compound & system & method & remark & result \\
\hline
(101) surface of α-cristobalite SiO2 with a single-silanol density of 4.9 nm⁻² & etch step (*O)GeF3 + H2O(g) → *OH + GeF3(OH)(g) (H2O breaking the last Ge-O back bond; once the site has reacted with 2 HF; Ge in place of the reacting Si atom; the site also has a dative bond to *OH), periodic slab with a lateral area of 1.63 nm² & RPBE//r²SCAN+rVV10 & r2SCAN+rVV10 missed its lab check on barriers & ΔE‡ relative to the adsorbed reactants 0.95 eV; transition-state energy relative to the separated reactants 0.77 eV; energy barrier for the back reaction from the adsorbed product complex 1.47 eV; maximum energy increase from any state to any later state along the reaction path, counting desorption 0.95 eV \\
mono-H-terminated Si(111), one H per top-layer Si & etch step (*Si)3SiH + H2O(g) → (*Si)3Si(OH) + H2(g) (H2O replacing H), lateral cell area of 1.15 nm² & HSE06-D3(BJ)//r²SCAN+rVV10 & r2SCAN+rVV10 missed its lab check on barriers & intrinsic barrier from the adsorbed state 1.60 eV; transition-state energy relative to the separated reactants 1.47 eV; energy barrier of the back reaction from the adsorbed products 2.00 eV; highest overall barrier between any state and a later state, with the desorption step counted 1.60 eV \\